- YFe3Ni2 in P6/mmm: v2-sregTM calculated band-gap energy 0.00 eV